Calculated properties

Crystal; Space group; Method; Remark; Result
As7BNi8TiZr7; Cm; r²SCAN; metallic, and in good metals electrons carry most of the heat; "average sound velocity v_m 3.54 km/s; max. P-wave velocity V_P over all directions 6.25 km/s; speed of the slowest acoustic mode in its slowest direction 2.82 km/s; polycrystalline specific acoustic impedance ρv_L 46.8 MRayl; Cahill–Watson–Pohl κ_L,min at T = 300 K 0.99 W m-1 K-1"
CsLaNb2O7; Pmc2_1; r²SCAN; -; "D_calc 5.50 g cm⁻³; decomposition energy (negative if stable) 2 meV/atom; atomization energy per atom 6.50 eV/atom"